{"compound": "hydroxylated α-cristobalite SiO₂(101) (single silanols, 4.9 OH/nm²)", "system": "band of the symmetric C-H stretch of CH3 bonded to Si (2 modes per cell) at the reacting site after the step O-H* + SiMe2(NMe2)2 → O-SiMe2(NMe2)* + HNMe2, 1.6 nm² cell", "method": "r2SCAN+rVV10", "remark": "such values missed their lab check in r2SCAN+rVV10; the product may have lower forms", "harmonic wavenumber (intensity-weighted mean) [cm-1]": 3015, "anharmonic wavenumber (Morse estimate) [cm-1]": 2887, "harmonic wavenumber with D in place of H [cm-1]": 2167}
{"compound": "elementary step CCHNC* + * → CHC* + CN* on Ni(111)", "method": "harmonic transition-state theory on rev-vdW-DF2", "remark": "this method missed its lab check on barriers", "log10 of the forward rate constant in s⁻¹ (200 °C)": 2.2, "log10 of the forward rate constant in s⁻¹ (300 °C)": 4.2, "log10 of the forward rate constant in s⁻¹ (400 °C)": 5.7, "log10 of the backward rate constant in s⁻¹ (300 °C, per site at unit coverages)": 2.8}
{"compound": "oxygen vacancy in a stack of (010)-oriented monoclinic HfO₂ between two Pt(111) electrodes", "system": "2.1 Å from the electrode's outer plane at interface 1, at a site bonded to 2 Hf + 1 Pt, 9.4×10¹³ per cm²", "method": "r2SCAN", "remark": "one site in one model; not checked against measurements", "formation energy at the electrode's Fermi level (against O2 molecules) [eV]": 2.54, "scavenging energy to move this site's O into the electrode (negative if favourable) (between the electrode's inner atoms) [eV]": 3.63, "energy to move this site's O to the nearer interface (negative if favourable) [eV]": 0.02}
{"compound": "gaseous C2HF3", "system": "name: trifluoroethylene", "method": "ωB97M-V//ωB97X-D3(BJ)", "C 2p share of the orbital emptied by vertical ionization [%]": 62, "F 2p share of the orbital emptied by vertical ionization [%]": 32, "share of the orbital emptied by vertical ionization that lies outside the free atoms' occupied shells [%]": 7, "root-mean-square radius of the orbital emptied by vertical ionization [Å]": 1.4}
{"compound": "pristine (1̄11) facet of m-ZrO₂", "system": "O atom (bonded to C, and to Zr of the surface; O-C 1.27 Å, O-surface Zr 2.20 Å) of intact adsorbed Mo(CO)6, coverage 0.75 per nm²", "method": "r2SCAN on r2SCAN+rVV10 geometries", "Bader charge of O (ground state) [e]": -1.23, "Bader charge of O (with the core hole, counting its charge) [e]": -0.74, "adsorbate's gain of Bader electrons with the core hole (which overstates the charge transfer)": 0.27}
{"compound": "Sb 4-atom cluster on the bare (001) face of tetragonal W₂N (β-Mo₂N-type)", "system": "lowest flat-lying form", "method": "PBEsol", "remark": "the surface is metastable, as it has a lower form", "shortest Sb-Sb distance within the cluster [Å]": 2.79, "shortest distance to a surface W atom [Å]": 2.78, "net Bader charge on the cluster [e]": -0.73, "net Hirshfeld spin moment on the cluster [μB]": 0.0, "adhesion energy against the free cluster frozen in this shape (positive if bound) [eV]": 14.08}
{"compound": "unsupported MgO(100) film (NaCl structure, Fm-3m, 8 cation layers)", "system": "2×2 cell, with 4 H2O taken up on each face per 35 Å² cell", "method": "r2SCAN+rVV10", "remark": "not checked against measurements", "surface stress along the cell's 5.92 Å edge (positive if tensile) [N/m]": 1.35, "surface stress perpendicular to the cell's 5.92 Å edge (positive if tensile) [N/m]": 1.35, "magnitude of the shear surface stress along the cell's 5.92 Å edge [N/m]": 0.00}
{"compound": "Cu(111) with adsorbed CH₃NC(CH₃)(O)NCH₃", "method": "r2SCAN+rVV10//rev-vdW-DF2", "remark": "the same calculation in rev-vdW-DF2 missed its lab check", "formation energy (against CH4(g), NH3(g), H2O(g) and H2(g)) [eV]": 5.83}
{"compound": "individual F adatom on monolayer graphene", "method": "r2SCAN+rVV10", "remark": "this method missed its lab check on barriers", "hopping diffusion barrier in the easiest direction [eV]": 0.308}
{"compound": "H-passivated 4H-SiC(112̄0)", "system": "neutral N atom on C's site, 1.07 nm² cell", "method": "RPBE//r2SCAN+rVV10", "remark": "r2SCAN+rVV10 missed its lab check; includes a rearrangement of the surface; may include the trapping of the dopant's carrier", "segregation energy from the fifth atomic layer to the second atomic layer (negative if favourable) [eV]": 0.09}
{"compound": "gas-phase dissociative electron attachment e⁻ + BMe2(NSi2H6) → BMe(NSi2H6)⁻ (rearranged) + CH3", "method": "PBE0-D3(BJ)//ωB97X-D3(BJ)", "remark": "not checked against measurements", "thermochemical threshold energy at 0 K [eV]": 2.15}
{"compound": "clean amorphous Al₂O₃", "system": "MoO2Cl2 adsorbed on a full inhibitor layer of (dimethylamino)trimethylsilane (bound by SiMe3(NMe2) → SiC4H12N* + CH3*; 0.9 per nm²), 1.11 nm² cell", "method": "HSE06-D3(BJ)//r2SCAN+rVV10", "remark": "not checked against measurements; includes a rearrangement of the surface; one patch of a glass that a learned potential made", "molecular adsorption energy (negative if bound) [eV]": -1.61}